DFT results

| crystal | space group | system | method | remark | surface energy [J/m2] |
|---|---|---|---|---|---|
| potassium chromium telluride K2Cr3Te6 | C2/m | (1 3 1) surface plane | r2SCAN+rVV10 | - | 0.44 |
| HoHfB4 | P6/mmm | (10-13) surface | DFT-r2SCAN | - | 2.77 |
| Cs2CuO2 | I4/mmm | (211) surface | r2SCAN+rVV10 | - | 0.32 |
| SrCrReO6 | P312 | (10-11) surface | DFT-r2SCAN | may be polar | 0.82 |
| Ca2InPN4 | P21 | (10-1) surface | DFT-r2SCAN | - | 0.83 |
| tungsten nitride W5N6 | P63/mcm | (11-24) surface plane | DFT-r2SCAN | - | 2.06 |
| calcium uranium oxide Ca3UO6 | R-3 | (11-20) surface plane, another cut | r2SCAN+rVV10 | - | 1.25 |
| Cs2Ba(TeO3)2(11-20) surface | R-3m | - | DFT-r2SCAN | - | 0.13 |
| double perovskite Ba2MnMoO6(1 1 1) surface | Fm-3m | - | r2SCAN+U | - | 1.02 |
| iron germanide FeGe2 | I4/mcm | (1 1 0) surface plane | DFT-r2SCAN | - | 1.11 |
| intermetallic Mn3Co4Al(2 1 3) surface | I4/mmm | - | DFT-r2SCAN | - | 2.49 |
| LaZnPO(1 0 3) surface | P4/nmm | - | DFT-r2SCAN | may be polar | 0.94 |
| barium aluminum silicide Ba3Al3Si2 | Cmcm | (0 0 1) surface plane | DFT-r2SCAN | - | 0.62 |
| SnIrSe | P21/c | (010) surface | DFT-r2SCAN | - | 1.18 |
| CaSbO2Cl(2 0 -1) surface | P21/m | - | r2SCAN+rVV10 | - | 0.46 |
| Tb3Ga8 | Immm | (112) surface | DFT-r2SCAN | - | 0.97 |
| intermetallic MnNi2In4(1 1 3) surface | P4/mmm | - | DFT-r2SCAN | - | 1.08 |
| HgGa4As4Se(0001) surface | R3m | - | r2SCAN+rVV10 | - | 0.75 |
| CaAu2 | Imma | (011) surface | r2SCAN+rVV10 | - | 0.94 |
| Mn2GeO4(2 0 1) surface | Pnma | - | r2SCAN+U | may be polar | 0.98 |
| cubic AlN(3 3 1) surface | F-43m | - | DFT-r2SCAN | may be polar | 3.30 |
| HfZr | P-6m2 | (11-23) surface | DFT-r2SCAN | - | 2.07 |
| iron boride Fe5B2 | C2/c | (3 1 -1) surface plane | DFT-r2SCAN | - | 2.66 |
| Ti3C2As(20-23) surface | P63/mmc | - | DFT-r2SCAN | - | 1.99 |